At the r2SCAN+rVV10 level, trigonal Li<sub>2</sub>SnTe<sub>2</sub> [P-3m1] shows an E<sub>f</sub> of -0.77 eV per atom.